Simulation summary

## Sr3CdTa8O24 [P-31m]
hybrid DFT (HSE06) results
mean atomic volume: 14.1 Å^3/atom

## orthorhombic Mn2Co2Rh3Pd [Pmmm]
a learned potential, on a structure that the potential relaxed and DFT didn't results
volume after relaxation with a machine-learning interatomic potential instead of DFT: 13.33 Å^3/atom
energy of formation ΔEf from a machine-learned interatomic potential at the geometry optimized with that potential rather than DFT: -0.118 eV per atom
ML-potential decomposition energy (negative if stable, structure relaxed by the potential and not by DFT): 99 meV atom⁻¹

## orthorhombic PCl3 [Pnma]
hybrid DFT (HSE06) results
computed lowest direct bandgap: 4.96 eV

## monoclinic FePtGe2 [P21/m]
DFT (r2SCAN) results
largest atomic magnetic moment: 2.04 μ_B
μ_0M_s: 0.00 T
abs(P(EF)): 0.0 %
energy change from FM to the most stable non-FM ordering: -117 meV per magnetic atom